ωB97M-V//r²SCAN+rVV10 predicts that the etch step (*Si)2(*SiH)SiH + H2O(g) + NH3(g) → (*Si)2(*SiH)Si(OH) + H2(g) + NH3(g) (H2O replacing H, with NH3 as the proton's relay) on Si(100)-(2×1) passivated with one H per dimer atom (two per dimer) (A = 1.18 nm² per surface cell) (remark: r2SCAN+rVV10 missed its lab check on barriers; the saddle may be that of another motion) has an activation barrier (from the adsorbed state) of 0.91 eV, a transition-state energy (relative to the separated reactants) of 0.21 eV, a reverse barrier (from the adsorbed products) of 1.21 eV and an overall barrier (largest rise from any state to a later one, desorption included) of 0.98 eV.
rev-vdW-DF2//r²SCAN+rVV10 gives the reaction C2H5* + H* → C2H6(g) (recombinative desorption) at two bonded surface atoms (Ga-C2H5 and N-H) on otherwise bare GaN(11-20) (lateral cell area of 1.14 nm²) (remark: r2SCAN+rVV10 missed its lab check on barriers) an activation barrier of 2.02 eV and a reverse barrier (from the adsorbed products) of 1.49 eV.
HSE06-D3(BJ)//r²SCAN+rVV10 gives the reaction H* + H* → H2(g) (recombinative desorption) with one atom from each of two neighbouring top atoms that aren't dimerised (GeH-H and SnH-H) on H-terminated Ge(001)-(2×1) (lateral cell area of 2.56 nm²) (remark: r2SCAN+rVV10 missed its lab check on barriers; a lower path may exist) an activation barrier of 1.67 eV and a reverse barrier (from the adsorbed products) of 1.96 eV.
r²SCAN+rVV10 predicts that the reaction OH* + aniline → NHPh* + H2O (surface group's replacement) on α-phase Al2O3(0001) surface after hydroxylation, with an areal density of bridging OH of 15.3 nm⁻² (lateral cell area of 1.37 nm²) (remark: not checked against measurements; a higher saddle may lie on the way; a lower path may exist; the product isn't quite the equation's) has an activation barrier (from the adsorbed state) of 2.91 eV, a transition-state energy (relative to the separated reactants) of 2.19 eV, a reverse barrier (from the adsorbed products) of 0.81 eV and an overall barrier (largest rise from any state to a later one, desorption included) of 3.44 eV.